Simulation summary

RuZrSr2O6 (space group C2/m) / WC / net spin moment: 0.20 μ_B/atom
TaVSe5 (space group I4mm) / TPSS / net spin moment: 0.13 μ_B/atom
AlPtEuGe2 (space group Imm2) / r2SCAN / net spin moment: 1.36 μ_B/atom
ReWS3Se (space group P3m1) / PBE / net spin moment: 0.08 μ_B/atom